DFT results

When the surface reaction SiBr3N(CH3)2(a) → SiBr2N(CH3)2(a) + Br(a) on the Si termination of HfSi(210) (unit cell axes b < c < a) is calculated with optB88-vdW//rev-vdW-DF2 (remark: the same calculation in rev-vdW-DF2 missed its lab check; the saddle is mainly another motion than the bond's breaking), the Ea from the adsorbed reactant is 0.16 eV and the TS energy vs. gas-phase reactant is -1.07 eV.
When Er on Al's site in GaAl7N8 in Cm (an ordered alloy, on the 2a site with 4 N neighbours at a mean 1.90 Å) is calculated with DD-RSH-CAM, the shortest Er–N bond length, q = +1 is 2.14 angstrom, the off-centre displacement of the Er atom at charge +1 is 0.15 angstrom, the shortest Er–N bond length, q = 0 is 2.15 angstrom and the off-centre displacement of the Er atom at charge 0 is 0.06 angstrom.
We ran HSE06 (partly with r2SCAN force constants) + T-matrix and Boltzmann transport on an Au(i) center in zinc blende GeSi (ordered model, charge +1, no free-carrier scattering, 1e20 defects/cm³) (remark: the same calculation in r2SCAN missed its lab check on dopants that give free carriers; may not be converged in the phonon mesh; the real, disordered material conducts heat much less well; rough, as an atom is too loosely held to be harmonic) and found that its loss of lattice thermal conductivity (LTC) at 300 K is 78 % and its additional thermal resistivity at 300 K is 27 m K/kW.
We ran PBEsol on the band of the bend of CH bonded to two C and two Mo (mixed with the bend of CH bonded to two C and Mo; the 4th highest in wavenumber of 5 such; 2 modes per cell) at the reacting site after the step C5H5* → C5H4* + H* (earlier: Cp is adsorbed alone) on pristine Mo(110) (1.1 nm² cell) (remark: such values missed their lab check in r2SCAN+rVV10; the product may have lower forms) and found that its harmonic band position averaged over modes with intensities as weights is 854 cm-1.
We ran PBEsol on HSE06 geometries on Li on Ga's site next to interstitial Be in wurtzite GaN in P63mc (charge +1, spin 1/2, about Cs symmetry) and found that its combined contribution of all beryllium atoms to the net spin magnetisation is 0.00 electrons, its combined contribution of all gallium atoms to the net spin magnetisation is 0.00 electrons, its combined contribution of all lithium atoms to the net spin magnetisation is 0.02 electrons and its combined contribution of all nitrogen atoms to the net spin magnetisation is 0.98 electrons.
When Ruddlesden-Popper-type Ba5Sn4O13 (stress-free, space group I4/mmm, the ideal Ruddlesden-Popper cell's axes a ≤ b) is calculated with PBEsol on r2SCAN+rVV10 geometries (remark: not checked against measurements), the average Born effective charge of O along the a axis is -2.41 e, the site-averaged b-axis Born effective charge of oxygen is -2.41 e and the ⟨Z*cc⟩ of O is -2.37 e.
When the reaction HCOOH* → HCO* + OH* on Ir(211) precovered with 1.6 (MeCp) per nm² (1.82 nm² cell) is calculated with RPBE//rev-vdW-DF2 (remark: any barrier to entering the layer is left out), the TS energy vs. gas-phase reactant is 0.22 eV.
We ran PBE0-D3(BJ)//ωB97X-D3(BJ) on the gas-phase silylation Ti(N(CH3)2)2Cl2 + Si2H6 → Ti(N(CH3)2)(SiH3)Cl2 + SiH3N(CH3)2 (remark: not checked against measurements) and found that its enthalpic barrier at 298 K from infinitely separated reactants along the singlet reaction path is 92.0 kJ mol⁻¹.
We ran r2SCAN on r2SCAN+rVV10 geometries on an F atom (bonded to Cl) of intact adsorbed ClF3 on ZnO(0001) (wurtzite, hydroxylated, 5.6 bridging OH/nm²) (coverage 0.92 per nm²) (remark: the slab has an unscreened polarization field; partly dissociated, with a bond stretched by over 18%; at best metastable, as a reacted form is lower; a bond of the surface opens; less sure, as electrons probably drifted into a level that the hole pulls down) and found that its Bader charge on core-ionised F, counting the hole's positive charge is 0.08 e and its Bader electrons gained by the adsorbate upon core-hole creation (overestimates the charge transfer) is 0.51.
We ran HSE06 on r2SCAN geometries on a Zn atom (bonded to 4 O; 3.93 Å from the defect) at interstitial H (charge -1; as a hydroxyl; nearest metals Zn at 2.3 Å, Ga at 2.4 Å, Ga at 2.5 Å, Ga at 2.7 Å and Ga at 2.8 Å) in Ga-Zn-O in the amorphous phase (Ga:Zn at. ratio 2:1) (remark: such values missed their lab check; a learned potential made the glass; metals trap two of the electrons; includes a lasting rearrangement of the glass) and found that its ⁶⁷Zn NMR quadrupolar coupling parameter C_Q is 34.8 MHz.
When dual cation-doped m-HfO2 (P21/c) with Al on 6.25% and Gd on 6.25% of cation sites and charge-compensating vacancies on 3.12% of O sites (stress-free, one quasi-random Hf28Al2Gd2O62 cell) is calculated with LDA (remark: not checked against measurements), the minimum pseudocubic lattice parameter is 5.084 angstrom, the intermediate edge length of the pseudocubic cell is 5.094 angstrom and the length of the longest pseudocubic cell edge is 5.271 angstrom.
We ran transition-state theory on HSE06-D3(BJ)//r2SCAN+rVV10 on the etch step (*O)3Si(OH) + HF(g) + H2O(g) → (*O)2SiF(OH) + *OH + H2O(g) (HF breaking the Si-O back bond, with H2O as the proton's relay) on amorphous SiO2 with a surface concentration of 1.4 free –OH sites/nm² (at the Si that starts bonded to O at 1.62, O at 1.63, O at 1.65 and O at 1.66 Å, whose 1.66 Å bond breaks, 1.45 nm² cell) (remark: r2SCAN+rVV10 missed its lab check on barriers; one patch of a glass that a learned potential made; one site of one small amorphous model; the surface is metastable, as it has a lower form) and found that its log₁₀ of the surface reaction rate constant k (s⁻¹) from the adsorbed state at 25 °C is 0.2, its log₁₀ of the surface reaction rate constant k (s⁻¹) from the adsorbed state at 250 °C is 5.2 and its log₁₀ of the surface reaction rate constant k (s⁻¹) from the adsorbed state at 600 °C is 7.8.
We ran ωB97M-V//ωB97X-D3(BJ) on the gas-phase protolysis CoCl2 + CH3OH → Co(CH3O)Cl + HCl (remark: this method missed its lab check on transition metals' reaction enthalpies) and found that its ΔrH(298 K) is 60.5 kJ mol⁻¹, its ΔG_rxn (100 °C, 1 bar) is 55.6 kJ mol⁻¹, its ΔG_rxn (200 °C, 1 bar) is 54.4 kJ mol⁻¹, its ΔG_rxn (300 °C, 1 bar) is 53.2 kJ mol⁻¹ and its ΔG_rxn (400 °C, 1 bar) is 52.0 kJ mol⁻¹.
We ran r2SCAN on an Os(N) center in hexagonal niobium(III) nitride in P-6m2, hexagonal (rich limits set by the pure elements or spontaneous vacancies, ignoring other compounds) (remark: not checked against measurements; may not be converged with the cell's size) and found that its solution energy of Os under Nb-rich conditions, relative to bulk Os is 8.44 eV and its solution energy of Os under N-rich conditions, relative to bulk Os is 11.10 eV.
We ran HSE06 on r2SCAN geometries on interstitial In in a-SiCN:H with 21 at.% H (charge +2, Fermi level at mid-gap, mean over cells' lowest sites) (remark: not checked against measurements; the glass is a bond-switching model; the guest binds to a flaw of the glass in some cells; the glass settled further in some cells; charge or spin leaves the guest in some cells) and found that its insertion energy relative to an isolated In atom is 0.93 eV.
When the reaction SiH3CH3* → CH3* + SiH3* on Si-terminated PtSi(011) (axes b < a < c) precovered with 17.7 Pt per nm² (1.58 nm² cell) is calculated with harmonic transition-state theory on optB88-vdW//rev-vdW-DF2 (remark: the same calculation in rev-vdW-DF2 missed its lab check on clean surfaces' barriers; a bond is so stretched that an adsorbate may be little more than its pieces; only an estimate, as no saddle converged), the base-10 logarithm of the per-site reverse rate constant in s⁻¹ at 300 °C and unit coverages is -5.2.
When Al on Si's site next to C on Si's site in 4H-SiC in P63mc (4H polytype, charge 0, spin 1/2, on the quasi-cubic site of Si and the quasi-cubic site of Si, about C1 symmetry, nucleus: Al with 4 C at 1.95 to 2.16 Å, part of the defect, 2.16 Å from the atom with the most spin) is calculated with DD-PBE0 on HSE06 geometries (remark: the isotropic part lacks core polarization), the a_iso(²⁷Al) is -36.5 MHz and the ²⁷Al dipolar hyperfine coupling b (A∥ = a_iso + 2b) is 10.4 MHz.
When the reaction Al(dmap)I2* → Al(dmap)I* + I* on Al/Ni-terminated NiAl(110) (dmap: 1-dimethylamino-2-propoxide) is calculated with harmonic transition-state theory on rev-vdW-DF2 (remark: this method missed its lab check on barriers; the barrier may be too low, as DFT didn't follow the whole path), the base-10 logarithm of the per-site reverse rate constant in s⁻¹ at 300 °C and unit coverages is 6.3.
When the etch step (*Ge)2(*GeI)GeI + HF(g) → (*Ge)2GeIF + *GeHI (HF breaking the Ge-Ge dimer bond) on I-terminated Ge(100)-(2×1), one I per dimer atom (1.28 nm² cell) is calculated with rev-vdW-DF2//r2SCAN+rVV10 (remark: r2SCAN+rVV10 missed its lab check on barriers; a lower path may exist), the reaction barrier with respect to the adsorbed reactant is 2.06 eV, the energy of the transition state relative to the isolated reactants is 1.87 eV and the transition-state energy relative to the final state, ETS − EFS is 1.04 eV.
We ran TASK on r2SCAN geometries on Si-doped GaSb (F-43m, 5.5×10²⁰ cm⁻³, 3.12% of Sb sites substituted) (periodic array of neutral dopants, at the undoped r2SCAN+rVV10 lattice, no spin-orbit coupling) (remark: not checked against measurements) and found that its M_rms·V_cell for dopant scattering of holes (q = 0.52 Å⁻¹, states 0.30 eV from Ev) is 27 eV Å³.
We ran r2SCAN on a Zn atom (bonded to 3 O and 1 H; to 3 O without the defect; 1.72 Å from the defect) at interstitial H (charge -1; as H on metal; nearest metals Zn at 1.6 Å, Zn at 1.7 Å, In at 3.0 Å, Zn at 3.0 Å and In at 3.1 Å) in amorphous In-Zn oxide (In:Zn = 1:3) (remark: such values missed their lab check; a learned potential made the glass; the structure isn't a minimum in HSE06; usually not the lowest form at this charge) and found that its ⁶⁷Zn NMR quadrupolar coupling parameter C_Q is 40.6 MHz and its electric field gradient asymmetry parameter is 0.24.
When the band of the antisymmetric Mo-F stretch of F bonded to Mo (mixed with the Mo-O stretch of OH bonded to Mo; the higher in wavenumber of 2 such; one mode per cell) at the reacting site after the step O-MoF5* + H2O → O-MoF4(OH)* + HF (earlier: MoF6 binds at O-H and loses F as HF) on hydroxyl-terminated α-Al2O3(0001) (15.3 μ-OH/nm²) (1.4 nm² cell) is calculated with r2SCAN+rVV10 (remark: the product may have lower forms), the avg. bond length (stretching bonds) is 1.878 angstrom and the axial component of the bond's Cartesian interatomic force constant is 19.7 eV/Å².
We ran r2SCAN+rVV10 on the etch step (*N)(*O)2Si(NH2) + H2O(g) → (*O)2Si(NH2)(OH) + *NH (H2O breaking the Si-N back bond) on Si2N2O (amorphous, surface groups per nm²: 1.7 NH2, 3.4 OH, 3.4 NH) (at the Si that starts bonded to O at 1.63, O at 1.64, N at 1.71 and N at 1.72 Å, whose 1.72 Å bond breaks, 1.18 nm² cell) (remark: its edge-sharing tetrahedra may be unusually reactive; one patch of a glass that a learned potential made; one site of one small amorphous model; the surface is metastable, as it has a lower form) and found that its change Δp in the outward component of the cell's electric dipole moment from the starting surface to the final state with products adsorbed is 0.29 e Å.
We ran HSE06 on the S(N)-Li(Al) associate in wurtzite aluminium nitride in P63mc, hexagonal (charge 0, spin 1/2, about Cs symmetry, nucleus: Al with 4 N at 1.89 to 1.90 Å, 1.89 Å from the atom with the most spin) and found that its quadrupole coupling constant CQ(²⁷Al) is 3.69 MHz, its asymmetry parameter η is 0.18, its ∫(ρ↑ − ρ↓) dV over the atom's Voronoi cell is -0.004 electrons, its s-projected spin magnetization within the atom's PAW sphere is -0.003 electrons, its p contribution to the site's PAW-sphere spin magnetisation is -0.006 electrons and its integrated d spin density inside the atomic PAW sphere is 0.003 electrons.
We ran rev-vdW-DF2 on the reaction Si2H6* → SiH3SiH2* + H* on Ni/Si-terminated NiSi(111) precovered with 1.9 Me-amd per nm² (1.54 nm² cell, Me-amd: N,N'-dimethylacetamidinate) (remark: this method missed its lab check on clean surfaces' barriers; the layer rearranges into a higher form than its reference, and a lower one may exist; the search may have missed a lower arrangement of the layer; getting through the layer probably has a higher barrier) and found that its Ea,rev (from separately adsorbed products) is 1.32 eV and its TS energy vs. gas-phase reactant is -0.26 eV.
When the reaction Si2H6* → 2 SiH3* on Si-terminated NiSi2(111) precovered with 9.5 Cl per nm² (1.15 nm² cell) is calculated with harmonic transition-state theory on r2SCAN+rVV10//rev-vdW-DF2 (remark: the same calculation in rev-vdW-DF2 missed its lab check on clean surfaces' barriers; the surface itself rearranges; the layer rearranges into a higher form than its reference, and a lower one may exist; no saddle, and the path may rise further), the base-10 logarithm of the forward reaction rate constant in s⁻¹ at 200 °C is -27.2, the base-10 logarithm of the forward reaction rate constant in s⁻¹ at 300 °C is -20.2, the base-10 logarithm of the forward reaction rate constant in s⁻¹ at 400 °C is -15.2, the base-10 logarithm of the per-site reverse rate constant in s⁻¹ at 300 °C and unit coverages is -8.1 and the base-10 logarithm of the reaction probability per incident gas molecule at 300 °C, if not blocked by the layer is -33.1.
When an antiparallel bilayer of GaSe-type AlS on GaS in AbbA BaaB stacking (sites lettered from the bottom, anions in capitals, strained to a common lattice) is calculated with LDA (remark: not checked against measurements), the interlayer distance between facing atomic planes is 3.076 angstrom, the electrostatic potential offset between vacuum plateaus (top minus bottom) is 22.8 mV, the rigid-layer shear mode frequency is 18.3 cm-1 and the interlayer breathing mode of rigid layers is 35.7 cm-1.
When an O atom (in C9H21O3Ti; bonded to C and Ti, and to Hf of the surface) of the adsorbed product of the step O-H* + Ti(OiPr)4 → O-Ti(OiPr)3* + iPrOH on hydroxylated monoclinic HfO2(001), with 7.6 bridging OH per nm² (coverage 0.95 per nm²) is calculated with r2SCAN+rVV10 (remark: the product may have lower forms), the bond length d(O-C) is 1.45 angstrom, the bond length d(O-Ti) is 1.95 angstrom, the O–Hf(surf) bond length is 2.24 angstrom and the Δz above the uppermost heavy atom of the adsorbate-free surface is 0.9 angstrom.
We ran transition-state theory with Eckart tunneling on PBE0-D3(BJ)//ωB97X-D3(BJ) on the gas-phase abstraction Cu(Me-amd) + NH2 → Cu(CH3NC(CH3)NCH2) + NH3 (Me-amd: N,N'-dimethylacetamidinate) (remark: not checked against measurements; in ωB97M-V at 300 °C it's limited by collisions, so only an upper bound; overstated, as the saddle lies below the reactants; the pair may be trapped as a complex) and found that its log₁₀ of the rate coefficient in cm³ molecule⁻¹ s⁻¹ at 100 °C in the high-pressure limit is -9.2, its log₁₀ of the rate coefficient in cm³ molecule⁻¹ s⁻¹ at 200 °C in the high-pressure limit is -9.2, its log₁₀ of the rate coefficient in cm³ molecule⁻¹ s⁻¹ at 300 °C in the high-pressure limit is -9.1 and its log₁₀ of the rate coefficient in cm³ molecule⁻¹ s⁻¹ at 400 °C in the high-pressure limit is -9.1.
We ran r2SCAN+rVV10//rev-vdW-DF2 on the reaction Ru(cod)(CO)3* → Ru(CO)3* + cod* on Ru(0001) precovered with 7.5 NH per nm² (1.59 nm² cell, cod: 1,5-cyclooctadiene) (remark: the same calculation in rev-vdW-DF2 missed its lab check on clean surfaces' barriers; it may split as it lands; the layer has a lower arrangement that the search missed; only an estimate, as no saddle converged) and found that its Ea from the adsorbed reactant is 2.48 eV.
We ran r2SCAN on an O atom (neighbours In at 2.15 Å (which has 5 O), In at 2.16 Å (5 O), In at 2.16 Å (4 O), In at 2.52 Å (5 O); 2.48 Å from the defect) at an O vacancy holding one H (charge -1; as H on metal; the missing O was bonded to 3 In and 1 Ga; nearest metals In at 1.8 Å, Ga at 1.9 Å, In at 2.4 Å, In at 2.8 Å and In at 3.4 Å) in amorphous In-Ga-Zn oxide (In:Ga:Zn = 10:1:1) (remark: not checked against measurements; a learned potential made the glass; it may ionize in a larger cell; metals trap two of the electrons, and in HSE06 such forms are almost never as stable as charge +1; without the cell's charged background, about 0.2 eV higher per unit of positive charge; with the core hole its sign may differ) and found that its O 1s binding energy shift in the initial-state approximation, relative to the O mean in the pristine film is -0.07 eV and its initial-state O 1s core-level binding energy shift relative to the same atom in the defect-free structure is -0.38 eV.
When the vapor-phase conversion of RhH(PF3)3 into RhH2(SiH3)(PF3)3 via SiH4 oxidative addition is calculated with transition-state theory with Eckart tunneling on PBE0-D3(BJ)//ωB97X-D3(BJ) (remark: the same calculation in ωB97M-V missed its lab check on rates; a far lower saddle may exist; overstated, as the saddle lies below the reactants; may be far slower at low pressure), the log₁₀ of the rate coefficient in cm³ molecule⁻¹ s⁻¹ at 100 °C in the high-pressure limit is -9.4, the log₁₀ of the rate coefficient in cm³ molecule⁻¹ s⁻¹ at 200 °C in the high-pressure limit is -9.5, the log₁₀ of the rate coefficient in cm³ molecule⁻¹ s⁻¹ at 300 °C in the high-pressure limit is -10.0 and the log₁₀ of the rate coefficient in cm³ molecule⁻¹ s⁻¹ at 400 °C in the high-pressure limit is -10.4.